Calculated properties

At the DD-PBE0 on HSE06 geometries level, Ir_Sn in tetragonal rutile SnO2 (charge +1, spin 1, about D2h symmetry, nucleus: O with 1 Ir at 1.97 Å and 2 Sn at 2.09 to 2.12 Å, 1.97 Å from the atom with the most spin, mean of 4 alike) shows an isotropic ¹⁷O hyperfine coupling a of -5.06 MHz, an axial ¹⁷O hyperfine coupling b (A∥ = a + 2b) of -9.35 MHz, a quadrupole coupling eQVzz/h of ¹⁷O of 5.79 MHz and a net spin on the atom (in its Voronoi cell) of 0.104 electrons. According to PBEsol on HSE06 geometries, the (Ga_Mg–Li_Mg) defect complex in rock-salt MgO (charge -1, spin 1/2, about C2v symmetry, nucleus: O with 5 Mg at 2.02 to 2.10 Å, 2.34 Å from the atom with the most spin, mean of 2 alike) (remark: this charge is never the stable one) has an isotropic ¹⁷O hyperfine coupling a of -108 MHz, an axial ¹⁷O hyperfine coupling b (A∥ = a + 2b) of -9.62 MHz, a quadrupole coupling eQVzz/h of ¹⁷O of -0.67 MHz and a net spin on the atom (in its Voronoi cell) of 0.075 electrons. At the r²SCAN on HSE06 geometries level, Mo_Zn in B4 ZnO (charge +2, spin 1, about C3v symmetry, nucleus: O with 1 Mo at 1.91 Å and 3 Zn at 2.05 to 2.13 Å, 1.91 Å from the atom with the most spin, mean of 3 alike) (remark: in a test radical the isotropic part was over 25% off the all-electron value) shows an isotropic ¹⁷O hyperfine coupling a of -3.11 MHz and an axial ¹⁷O hyperfine coupling b (A∥ = a + 2b) of -5.26 MHz. According to r²SCAN on HSE06 geometries, the (F_O–Mg_Al) defect complex in corundum (Al2O3) (charge -1, spin 1/2, about C1 symmetry, nucleus: O with 4 Al at 1.85 to 2.02 Å, 2.02 Å from the atom with the most spin) (remark: this charge is never the stable one; in a test radical the isotropic part was over 25% off the all-electron value) has an isotropic ¹⁷O hyperfine coupling a of -90.7 MHz and an axial ¹⁷O hyperfine coupling b (A∥ = a + 2b) of -5.38 MHz. According to r²SCAN on HSE06 geometries, the (Sn_Hf–Y_Hf) defect complex in monoclinic HfO2 (charge +1, spin 1, about C1 symmetry, nucleus: O with 3 Hf at 2.03 to 2.16 Å, 2.76 Å from the atom with the most spin) (remark: in a test radical the isotropic part was over 25% off the all-electron value) has an isotropic ¹⁷O hyperfine coupling a of -6.02 MHz and an axial ¹⁷O hyperfine coupling b (A∥ = a + 2b) of -6.34 MHz. At the DD-PBE0 on HSE06 geometries level, Hf on La's site next to interstitial H in hexagonal La2O3 (P-3m1) (charge -1, spin 1/2, about Cs symmetry, nucleus: O with 4 La at 2.32 to 2.41 Å, 2.41 Å from the atom with the most spin, mean of 2 alike) (remark: a lower, rearranged state exists; the cell is far too small for this state) shows an isotropic ¹⁷O hyperfine coupling a of -2.56 MHz, an axial ¹⁷O hyperfine coupling b (A∥ = a + 2b) of -4.27 MHz, a quadrupole coupling eQVzz/h of ¹⁷O of 0.98 MHz and a net spin on the atom (in its Voronoi cell) of 0.080 electrons. At the HSE06 level, Tc_Si in α-quartz SiO2 (charge -1, spin 2, about C2 symmetry, nucleus: O with 2 Si at 1.60 to 1.62 Å, 3.54 Å from the atom with the most spin, mean of 2 alike) shows an isotropic ¹⁷O hyperfine coupling a of -0.44 MHz, an axial ¹⁷O hyperfine coupling b (A∥ = a + 2b) of -0.23 MHz, a quadrupole coupling eQVzz/h of ¹⁷O of -5.71 MHz, a field-gradient asymmetry η of 0.06, a net spin on the atom (in its Voronoi cell) of 0.003 electrons and a net p spin on the atom (in its PAW sphere) of 0.001 electrons. At the PBEsol on HSE06 geometries level, the (W_Hf–Vac_O) defect complex in HfZrO4 (Pc) (polar orthorhombic phase, Hf and Zr in alternate (001) planes, charge +1, spin 1/2, on the O site with 2 Hf and 2 Zr at a mean 2.19 Å, about C1 symmetry, nucleus: O with 1 W at 2.14 Å, 2 Zr at 2.16 to 2.23 Å, 1 Hf at 2.17 Å and 1 O at 2.45 Å, 2.14 Å from the atom with the most spin) shows an isotropic ¹⁷O hyperfine coupling a of 1.66 MHz, an axial ¹⁷O hyperfine coupling b (A∥ = a + 2b) of -3.27 MHz, a quadrupole coupling eQVzz/h of ¹⁷O of -3.10 MHz and a net spin on the atom (in its Voronoi cell) of 0.036 electrons. According to PBEsol on HSE06 geometries, Be on In's site in bixbyite In2O3 (Ia-3) (charge +1, spin 1, on the In site with 6 O at a mean 2.19 Å, about C1 symmetry, nucleus: O with 4 In at 2.16 to 2.29 Å, 2.62 Å from the atom with the most spin) (remark: a lower, rearranged state exists) has an isotropic ¹⁷O hyperfine coupling a of -5.29 MHz, an axial ¹⁷O hyperfine coupling b (A∥ = a + 2b) of -13.3 MHz, a quadrupole coupling eQVzz/h of ¹⁷O of -1.97 MHz and a net spin on the atom (in its Voronoi cell) of 0.168 electrons. According to DD-PBE0 on HSE06 geometries, Ag_Zr in monoclinic ZrO2 (charge 0, spin 1/2, about C1 symmetry, nucleus: O with 3 Zr at 2.08 to 2.18 Å and 1 O at 2.36 Å, 2.36 Å from the atom with the most spin) (remark: a lower, rearranged state exists) has an isotropic ¹⁷O hyperfine coupling a of -34.0 MHz, an axial ¹⁷O hyperfine coupling b (A∥ = a + 2b) of -31.2 MHz, a quadrupole coupling eQVzz/h of ¹⁷O of -2.60 MHz and a net spin on the atom (in its Voronoi cell) of 0.188 electrons. According to r²SCAN on HSE06 geometries, the (N_O–O_N) defect complex in sinoite (Si2N2O) (charge -1, spin 1/2, about C1 symmetry, nucleus: O with 2 Si at 1.62 to 1.67 Å, part of the defect, 2.87 Å from the atom with the most spin) (remark: this charge is never the stable one; in a test radical the isotropic part was over 25% off the all-electron value) has an isotropic ¹⁷O hyperfine coupling a of 0.19 MHz and an axial ¹⁷O hyperfine coupling b (A∥ = a + 2b) of -0.15 MHz. At the r²SCAN on HSE06 geometries level, the (La_Zr–La_Zr) defect complex in zircon (ZrSiO4) (charge -1, spin 1/2, about Cs symmetry, nucleus: O with 1 Si at 1.60 Å and 2 La at 2.32 to 2.38 Å, 2.9 Å from the atom with the most spin) (remark: in a test radical the isotropic part was over 25% off the all-electron value) shows an isotropic ¹⁷O hyperfine coupling a of -17.8 MHz and an axial ¹⁷O hyperfine coupling b (A∥ = a + 2b) of -22.0 MHz. At the r²SCAN on HSE06 geometries level, Ni_Y in cubic Y2O3 (Ia-3) (charge -2, spin 1/2, on the Y site with 6 O at a mean 2.28 Å, about C1 symmetry, nucleus: O with 3 Y at 2.16 to 2.22 Å, 2.95 Å from the atom with the most spin) (remark: in a test radical the isotropic part was over 25% off the all-electron value) shows an isotropic ¹⁷O hyperfine coupling a of -6.27 MHz and an axial ¹⁷O hyperfine coupling b (A∥ = a + 2b) of -2.52 MHz. According to DD-PBE0 on HSE06 geometries, the (P_Si–P_Si) defect complex in hafnon (HfSiO4) (charge -1, spin 1/2, about C1 symmetry, nucleus: O with 1 P at 1.72 Å and 2 Hf at 2.11 to 2.12 Å, 1.72 Å from the atom with the most spin, the higher in isotropic coupling's size of 2 such) (remark: this charge is never the stable one) has an isotropic ¹⁷O hyperfine coupling a of -105 MHz, an axial ¹⁷O hyperfine coupling b (A∥ = a + 2b) of -17.4 MHz, a quadrupole coupling eQVzz/h of ¹⁷O of -3.87 MHz and a net spin on the atom (in its Voronoi cell) of 0.115 electrons. At the DD-PBE0 on HSE06 geometries level, W on In's site in InGaZnO4 (P2/m) (Ga and Zn ordered in rows, charge +1, spin 1, on the In site with 6 O at a mean 2.19 Å, about C2h symmetry, nucleus: O with 1 Ga at 1.95 Å and 3 In at 2.20 to 2.24 Å, 3.99 Å from the atom with the most spin, mean of 2 alike) (remark: sensitive to the k-mesh) shows an isotropic ¹⁷O hyperfine coupling a of -3.83 MHz, an axial ¹⁷O hyperfine coupling b (A∥ = a + 2b) of 0.40 MHz, a quadrupole coupling eQVzz/h of ¹⁷O of -1.65 MHz and a net spin on the atom (in its Voronoi cell) of 0.009 electrons. According to DD-PBE0 on HSE06 geometries, the (Li_Ga–H_i) defect complex in β-Ga2O3 (charge +1, spin 1, on the Ga site with 4 O at a mean 1.84 Å, about Cs symmetry, nucleus: O with 3 Ga at 1.85 to 2.01 Å, 2.44 Å from the atom with the most spin, mean of 2 alike) has an isotropic ¹⁷O hyperfine coupling a of -20.6 MHz, an axial ¹⁷O hyperfine coupling b (A∥ = a + 2b) of -13.5 MHz, a quadrupole coupling eQVzz/h of ¹⁷O of 2.93 MHz and a net spin on the atom (in its Voronoi cell) of 0.153 electrons.